At the scalar-relativistic MP2 level, the isolated neutral Fe–Cd diatomic system (lowest electronic state found, head-on collision, by centre-of-mass energy) (remark: not checked against measurements) shows a distance of closest approach r_0 at E = 1 eV of 2.094 Å, a distance of closest approach r_0 at E = 3 eV of 1.898 Å, a distance of closest approach r_0 at E = 10 eV of 1.645 Å, a distance of closest approach r_0 at E = 100 eV of 1.082 Å, a distance of closest approach r_0 at E = 300 eV of 0.831 Å and a distance of closest approach r_0 at E = 1000 eV of 0.609 Å.